Within PET-MAD, in a cluster expansion on structures that the potential relaxed and DFT didn't, Pd5Au4Sn [Cmmm] (pair: Au Pd) (remark: or higher) is found to have a T for full site disorder (MLIP-based CE) of 4000 K. Within PET-MAD, in a cluster expansion on structures that the potential relaxed and DFT didn't, BaIrSn2Ge [I4mm] (pair: Ge Sn) (remark: or higher) is found to have a T for full site disorder (MLIP-based CE) of 4000 K.